First-principles data

LMBJ run on CaAl₂O₄ (monocalcium aluminate) [P2₁/m] (remark: doubtful) finished: electron band mass = 1.92 m0
LDA run on Sc₄GeO₈ [C2/m] finished: electron band mass = 0.86 m0
r²SCAN run on SrZnO₂ (strontium zinc oxide) [Cmcm] finished: electron band mass = 0.33 m0
HLE16 run on RbAgH₂Br₄ [I222] finished: electron band mass = 0.57 m0
r2SCAN+D3(BJ) run on YBiO₄ [P2/c] finished: electron band mass = 0.39 m0
r2SCAN-L run on Cu₂CrS₄ [I4̄2m] finished: electron band mass = 1.66 m0
LDA run on PbSnSSe [Pm] finished: electron band mass = 0.18 m0
HLE16 run on In3AlGa2P6 [Cm] finished: electron band mass = 0.14 m0
HISS run on MnAuO₃ [P2₁/m] (remark: not the ground state) finished: electron band mass = 1.03 m0
PBEsol run on Cu₂HfSeS₂ [P2₁/m] finished: electron band mass = 0.70 m0
r2SCAN+SOC run on Ag₄Al₃GaSe₈ [P1] finished: electron band mass = 0.15 m0
rVV10 run on Mo₂S₂SeTe [C2/m] (remark: doubtful) finished: electron band mass = 0.82 m0
PBEsol+D3(BJ) run on CaAgAuGeS₂Se₂ [C2] finished: electron band mass = 0.30 m0
r²SCAN run on LaYSi₂O₇ [C2] finished: electron band mass = 0.60 m0
PBEsol run on RbPt₂Se₃ [R3̄m] finished: electron band mass = 0.35 m0
HLE17 run on Rb₂Be₈As₅P [P2/m] finished: electron band mass = 0.36 m0
MVS run on Hf₃TiS₄Se₄ [Cm] finished: electron band mass = 0.74 m0
rVV10 run on SnGeS₂Se₂ [P222] finished: electron band mass = 0.52 m0
GLLB-SC run on Ca₂HgBr₆ [C2/m] finished: electron band mass = 0.49 m0
r²SCAN run on Cs2KLi3Se3O12 [Imm2] finished: electron band mass = 0.63 m0
r2SCAN+rVV10 run on Mg₂BrI₃ [Pm] (remark: doubtful) finished: electron band mass = 0.55 m0
r²SCAN run on Li12Ta3BiO16 [R3m] finished: electron band mass = 1.91 m0
r²SCAN run on BaCa₄Te₅ [C2/m] (remark: doubtful) finished: electron band mass = 0.38 m0
PBEsol run on Ba₄SnGe₃O₁₂ [P1] finished: electron band mass = 0.52 m0
HSEsol run on SrCaCr₂O₈ [I4̄m2] finished: electron band mass = 1.28 m0
PBEsol run on K₂NaH₃Cl₆ [C2/m] finished: electron band mass = 0.48 m0
r2SCAN+D3(BJ) run on In3Ga3Se4Te2 [Cm] finished: electron band mass = 0.14 m0
PBEsol run on Rb₃AuI₂ [I4/mmm] finished: electron band mass = 0.58 m0
r2SCAN+rVV10 run on Tl₂ReBr₆ [C2/m], 2D sheet, 1L (remark: not the ground state) finished: electron band mass = 0.88 m0
HSE06+D3 run on YSI [Pmmn] (remark: doubtful) finished: electron band mass = 0.69 m0
MGGAC run on Cs2AlHF4 [P4/mmm] finished: electron band mass = 0.87 m0
rev-vdW-DF2 run on Ag₂TeCl₆ [R3̄], 2D sheet, 2 ML finished: electron band mass = 0.81 m0